formula & space group & case & method & result & expt. \\
\hline
YMnGe & Pnma & - & DFT-r2SCAN & D$_{calc}$ 5.99 g/cm^3; cohesive energy per atom 4.45 eV/atom; electronic density of states at the Fermi level N(E$_{F}$) 0.50 per eV per atom & - \\
Ca$_{2}$PF & R$\bar{3}$m & - & DFT-r2SCAN & D$_{calc}$ 2.59 g/cm^3; signed distance to the hull of all other phases (positive above) 214 meV/atom; cohesive energy per atom 4.32 eV/atom & - \\
Sr$_{3}$RhSn$_{3}$ & Imm2 & - & DFT-r2SCAN & D$_{calc}$ 5.35 g/cm^3; signed distance to the hull of all other phases (positive above) 73 meV/atom; cohesive energy per atom 3.63 eV/atom; electronic density of states at the Fermi level N(E$_{F}$) 0.61 per eV per atom & - \\
Gd$_{3}$AlO$_{6}$ & Cmc2$_{1}$ & - & DFT-r2SCAN & D$_{calc}$ 7.24 g/cm^3; signed distance to the hull of all other phases (positive above) 12 meV/atom; cohesive energy per atom 6.91 eV/atom & - \\
SrZnSn2 & Cmcm & - & DFT-r2SCAN & D$_{calc}$ 5.91 g/cm^3; signed distance to the hull of all other phases (positive above) 29 meV/atom; cohesive energy per atom 2.90 eV/atom; electronic density of states at the Fermi level N(E$_{F}$) 0.26 per eV per atom & - \\
LaRhAl & Pnma & - & DFT-r2SCAN & D$_{calc}$ 7.09 g/cm^3; signed distance to the hull of all other phases (positive above) -14 meV/atom; cohesive energy per atom 5.19 eV/atom; electronic density of states at the Fermi level N(E$_{F}$) 0.54 per eV per atom & - \\
RbDy2Ag3Te5 & Cmcm & - & r2SCAN+rVV10 & D$_{calc}$ 6.90 g/cm^3; signed distance to the hull of all other phases (positive above) -16 meV/atom & - \\
Ba$_{3}$MgTa$_{2}$O$_{9}$ & P$\bar{3}$m1 & - & DFT-r2SCAN & D$_{calc}$ 7.61 g/cm^3; cohesive energy per atom 6.60 eV/atom & density = 7.637 g/cm³ (hexagonal perovskite, ceramic, X-ray density) \\
MnHfF$_{6}$ & Fm$\bar{3}$m & - & DFT-r2SCAN & D$_{calc}$ 4.18 g/cm^3; signed distance to the hull of all other phases (positive above) 4 meV/atom; cohesive energy per atom 5.49 eV/atom & density = 4.25 g/cm³ (X-ray density, X-ray powder diffraction) \\
ThRuSi$_{2}$ & P2$_{1}$/m & - & DFT-r2SCAN & D$_{calc}$ 8.70 g/cm^3; signed distance to the hull of all other phases (positive above) 16 meV/atom; cohesive energy per atom 6.28 eV/atom; electronic density of states at the Fermi level N(E$_{F}$) 0.34 per eV per atom & - \\
In$_{2}$SnBi$_{2}$ & C2/m & - & r2SCAN+rVV10 & D$_{calc}$ 8.74 g/cm^3; signed distance to the hull of all other phases (positive above) 124 meV/atom; cohesive energy per atom 2.68 eV/atom; electronic density of states at the Fermi level N(E$_{F}$) 0.42 per eV per atom & - \\
Fe$_{2}$Co$_{2}$Al$_{7}$ & C2/m & - & DFT-r2SCAN & D$_{calc}$ 4.77 g/cm^3; signed distance to the hull of all other phases (positive above) 53 meV/atom; cohesive energy per atom 4.29 eV/atom; electronic density of states at the Fermi level N(E$_{F}$) 0.20 per eV per atom & - \\
ThNbC$_{2}$ & R$\bar{3}$m & - & DFT-r2SCAN & D$_{calc}$ 9.95 g/cm^3; signed distance to the hull of all other phases (positive above) 119 meV/atom; cohesive energy per atom 7.32 eV/atom; electronic density of states at the Fermi level N(E$_{F}$) 0.36 per eV per atom & - \\
calcite-type InBO3 & R-3c & - & DFT-r2SCAN & D$_{calc}$ 5.50 g/cm^3; signed distance to the hull of all other phases (positive above) -90 meV/atom; cohesive energy per atom 5.71 eV/atom & - \\
2H-LiTaS$_{2}$ & - & - & DFT-r2SCAN & D$_{calc}$ 6.68 g/cm^3; signed distance to the hull of all other phases (positive above) -48 meV/atom; cohesive energy per atom 5.28 eV/atom & - \\
BaYTl$_{2}$ & Fm$\bar{3}$m & no spin & DFT-r2SCAN & D$_{calc}$ 8.04 g/cm^3; electronic density of states at the Fermi level N(E$_{F}$) 0.763 per eV per atom & - \\
Hf$_{2}$NiAl$_{3}$ & R$\bar{3}$m & - & DFT-r2SCAN & D$_{calc}$ 8.53 g/cm^3; signed distance to the hull of all other phases (positive above) 11 meV/atom; cohesive energy per atom 5.28 eV/atom; electronic density of states at the Fermi level N(E$_{F}$) 0.32 per eV per atom & - \\
Sr$_{4}$NiRe$_{2}$O$_{12}$ & R$\bar{3}$m & - & DFT-r2SCAN & D$_{calc}$ 6.88 g/cm^3; signed distance to the hull of all other phases (positive above) -8 meV/atom; cohesive energy per atom 5.67 eV/atom & - \\
TaAu & P4/mmm & - & DFT-r2SCAN & D$_{calc}$ 18.12 g/cm^3; signed distance to the hull of all other phases (positive above) 103 meV/atom; cohesive energy per atom 5.73 eV/atom; electronic density of states at the Fermi level N(E$_{F}$) 0.59 per eV per atom & - \\
Zr$_{4}$IrGa & P4/mcc & - & DFT-r2SCAN & D$_{calc}$ 8.46 g/cm^3; signed distance to the hull of all other phases (positive above) 42 meV/atom; cohesive energy per atom 6.06 eV/atom; electronic density of states at the Fermi level N(E$_{F}$) 1.09 per eV per atom & - \\
ZrTiCu & I4mm & - & DFT-r2SCAN & D$_{calc}$ 6.52 g/cm^3; signed distance to the hull of all other phases (positive above) 16 meV/atom; cohesive energy per atom 4.86 eV/atom; electronic density of states at the Fermi level N(E$_{F}$) 0.49 per eV per atom & - \\
V$_{9}$O$_{22}$ & P$\bar{1}$ & - & r2SCAN+U & D$_{calc}$ 3.53 g/cm^3 & - \\
ScSbS$_{4}$ & I$\bar{4}$ & - & r2SCAN+rVV10 & D$_{calc}$ 2.94 g/cm^3; cohesive energy per atom 3.99 eV/atom & - \\
SrZrN2 & I41/amd & - & DFT-r2SCAN & D$_{calc}$ 5.82 g/cm^3; signed distance to the hull of all other phases (positive above) 212 meV/atom; cohesive energy per atom 5.62 eV/atom & - \\
KLi$_{2}$FeO$_{3}$ & Cmcm & - & r2SCAN+U & D$_{calc}$ 3.09 g/cm^3; signed distance to the hull of all other phases (positive above) 66 meV/atom & - \\
CuPt-ordered InGaP$_{2}$ & - & - & r2SCAN+rVV10 & D$_{calc}$ 4.50 g/cm^3; signed distance to the hull of all other phases (positive above) 41 meV/atom; cohesive energy per atom 3.59 eV/atom & - \\
CaAl$_{2}$Ge$_{2}$O$_{8}$ & P$\bar{3}$ & - & DFT-r2SCAN & D$_{calc}$ 3.43 g/cm^3; signed distance to the hull of all other phases (positive above) 42 meV/atom; cohesive energy per atom 5.72 eV/atom & - \\
TiW$_{7}$ & P4/mmm & - & DFT-r2SCAN & D$_{calc}$ 17.50 g/cm^3; signed distance to the hull of all other phases (positive above) 0 meV/atom; cohesive energy per atom 7.62 eV/atom; electronic density of states at the Fermi level N(E$_{F}$) 0.35 per eV per atom & - \\
pyrophanite (MnTiO$_{3}$) & - & - & r2SCAN+U & D$_{calc}$ 4.59 g/cm^3; signed distance to the hull of all other phases (positive above) -32 meV/atom & density = 4.54 g/cm³ (298 K) \\
NbSiO$_{4}$ & I4$_{1}$/amd & - & DFT-r2SCAN & D$_{calc}$ 4.80 g/cm^3; signed distance to the hull of all other phases (positive above) 101 meV/atom; cohesive energy per atom 6.55 eV/atom & - \\
HgCd$_{2}$Te$_{3}$ & Cc & - & r2SCAN+rVV10 & D$_{calc}$ 6.46 g/cm^3; signed distance to the hull of all other phases (positive above) 4 meV/atom; cohesive energy per atom 2.21 eV/atom & - \\
Y$_{5}$Mo$_{2}$O$_{12}$ & C2 & - & r2SCAN+U & D$_{calc}$ 5.48 g/cm^3; signed distance to the hull of all other phases (positive above) -6 meV/atom & - \\